BeGeLi₂O₄ (I4̄)
functional: r2SCAN+rVV10
formation energy from the elements: -2.4 eV per atom